Simulation summary

Calculations on MnNiNd2O6 (P2_1/c) (at 600 K) with r2SCAN+U yield a cubic force at classical thermal amplitudes (% of harmonic) of 20, a percent 4-phonon contribution to τ⁻¹ of heat-carrying phonons of 7 and a Wigner coherence term as a percentage of total κL of 18.

With r2SCAN+U, we obtain for Mn3ZnO7 (R-3) (at 600 K) a cubic force at classical thermal amplitudes (% of harmonic) of 19, a percent 4-phonon contribution to τ⁻¹ of heat-carrying phonons of 8 and a Wigner coherence term as a percentage of total κL of 6.

With DFT (r2SCAN), we obtain for ZrSm2S5 (Pnma) (at 300 K) a cubic force at classical thermal amplitudes (% of harmonic) of 16, a percent 4-phonon contribution to τ⁻¹ of heat-carrying phonons of 3 and a Wigner coherence term as a percentage of total κL of 9.

Calculations on ε-Fe3Ge (at 600 K) with DFT (r2SCAN) yield a cubic force at classical thermal amplitudes (% of harmonic) of 25, a percent 4-phonon contribution to τ⁻¹ of heat-carrying phonons of 14 and a Wigner coherence term as a percentage of total κL of 19.

Calculations on ZnLaPO (R-3m) (at 600 K) with DFT (r2SCAN) yield a cubic force at classical thermal amplitudes (% of harmonic) of 25, a percent 4-phonon contribution to τ⁻¹ of heat-carrying phonons of 11 and a Wigner coherence term as a percentage of total κL of 6.

With DFT (r2SCAN), we obtain for CdSiAsP (Cc) (at 600 K) a cubic force at classical thermal amplitudes (% of harmonic) of 24, a percent 4-phonon contribution to τ⁻¹ of heat-carrying phonons of 18 and a Wigner coherence term as a percentage of total κL of 2.

With DFT (r2SCAN), we obtain for YNaO2 (C2/c) (at 600 K) a cubic force at classical thermal amplitudes (% of harmonic) of 21, a percent 4-phonon contribution to τ⁻¹ of heat-carrying phonons of 26 and a Wigner coherence term as a percentage of total κL of 24.

Calculations on CrRu2Ge (Fm-3m) (at 300 K) with DFT (r2SCAN) yield a cubic force at classical thermal amplitudes (% of harmonic) of 11, a percent 4-phonon contribution to τ⁻¹ of heat-carrying phonons of 9 and a Wigner coherence term as a percentage of total κL of 1.

Calculations on orthoferrite FeSmO3 (Pnma) (at 600 K) with r2SCAN+U yield a cubic force at classical thermal amplitudes (% of harmonic) of 20, a percent 4-phonon contribution to τ⁻¹ of heat-carrying phonons of 11 and a Wigner coherence term as a percentage of total κL of 20.

With DFT (r2SCAN), we obtain for SnCa2O4 (Pbam) (at 300 K) a cubic force at classical thermal amplitudes (% of harmonic) of 16, a percent 4-phonon contribution to τ⁻¹ of heat-carrying phonons of 6 and a Wigner coherence term as a percentage of total κL of 3.

Calculations on RuBiCaO6 (P-31c) (at 300 K) with DFT (r2SCAN) yield a cubic force at classical thermal amplitudes (% of harmonic) of 15, a percent 4-phonon contribution to τ⁻¹ of heat-carrying phonons of 4 and a Wigner coherence term as a percentage of total κL of 5.

With r2SCAN+rVV10, we obtain for HfNCl (R-3m) (at 600 K) a cubic force at classical thermal amplitudes (% of harmonic) of 17, a percent 4-phonon contribution to τ⁻¹ of heat-carrying phonons of 10 and a Wigner coherence term as a percentage of total κL of 2.

Calculations on Pd2Sr3O6 (C2/c) (at 300 K) with DFT (r2SCAN) yield a cubic force at classical thermal amplitudes (% of harmonic) of 16, a percent 4-phonon contribution to τ⁻¹ of heat-carrying phonons of 5 and a Wigner coherence term as a percentage of total κL of 7.

With DFT (r2SCAN), we obtain for CrB4 (Pnnm) (at 600 K) a cubic force at classical thermal amplitudes (% of harmonic) of 18, a percent 4-phonon contribution to τ⁻¹ of heat-carrying phonons of 6 and a Wigner coherence term as a percentage of total κL of 1.

Calculations on Ca3As4 (Fdd2) (at 300 K) with r2SCAN+rVV10 yield a cubic force at classical thermal amplitudes (% of harmonic) of 21, a percent 4-phonon contribution to τ⁻¹ of heat-carrying phonons of 4 and a Wigner coherence term as a percentage of total κL of 9.

Calculations on MgSn2O5 (Cmcm) (at 300 K) with DFT (r2SCAN) yield a cubic force at classical thermal amplitudes (% of harmonic) of 14, a percent 4-phonon contribution to τ⁻¹ of heat-carrying phonons of 9 and a Wigner coherence term as a percentage of total κL of 3.

Calculations on Gd2S3-type Y2O3 (at 300 K) with DFT (r2SCAN) yield a cubic force at classical thermal amplitudes (% of harmonic) of 12, a percent 4-phonon contribution to τ⁻¹ of heat-carrying phonons of 20 and a Wigner coherence term as a percentage of total κL of 16.

With DFT (r2SCAN), we obtain for LiCaAlF6 (P-31c) (at 300 K) a cubic force at classical thermal amplitudes (% of harmonic) of 17, a percent 4-phonon contribution to τ⁻¹ of heat-carrying phonons of 7 and a Wigner coherence term as a percentage of total κL of 14.

With DFT (r2SCAN), we obtain for V2Mg2CuO8 (P2_1/c) (at 300 K) a cubic force at classical thermal amplitudes (% of harmonic) of 16, a percent 4-phonon contribution to τ⁻¹ of heat-carrying phonons of 6 and a Wigner coherence term as a percentage of total κL of 8.

Calculations on PtCs2Cl4 (P4/mmm) (at 300 K) with r2SCAN+rVV10 yield a cubic force at classical thermal amplitudes (% of harmonic) of 25, a percent 4-phonon contribution to τ⁻¹ of heat-carrying phonons of 15 and a Wigner coherence term as a percentage of total κL of 11.

With DFT (r2SCAN), we obtain for CaZrO3 (R-3) (at 600 K) a cubic force at classical thermal amplitudes (% of harmonic) of 20, a percent 4-phonon contribution to τ⁻¹ of heat-carrying phonons of 8 and a Wigner coherence term as a percentage of total κL of 11.

With DFT (r2SCAN), we obtain for Cu2Al2SeS3 (C2) (at 600 K) a cubic force at classical thermal amplitudes (% of harmonic) of 27, a percent 4-phonon contribution to τ⁻¹ of heat-carrying phonons of 22 and a Wigner coherence term as a percentage of total κL of 7.

With r2SCAN+U, we obtain for Ni2MgF6 (P-31m) (at 300 K) a cubic force at classical thermal amplitudes (% of harmonic) of 19, a percent 4-phonon contribution to τ⁻¹ of heat-carrying phonons of 6 and a Wigner coherence term as a percentage of total κL of 3.

With DFT (r2SCAN), we obtain for PdNa2Se2 (Cmc2_1) (at 300 K) a cubic force at classical thermal amplitudes (% of harmonic) of 24, a percent 4-phonon contribution to τ⁻¹ of heat-carrying phonons of 16 and a Wigner coherence term as a percentage of total κL of 10.